At the r2SCAN level, Cr₄Mg₂CAs (space group P3̄m1, trigonal) (remark: doubtful) shows a compression modulus of 79 GPa.